Formula, Symmetry, Theory, Density of states within about 0.2 eV of the Fermi level [states/eV per atom]
Al5SbAs4, Immm, AM05, 0.380
HgSn3Te3Se, Amm2, WC, 0.071
Pd5Pt, P4/mmm, WC, 2.071
Nb7Mo intermetallic, #139, HSE06, 1.021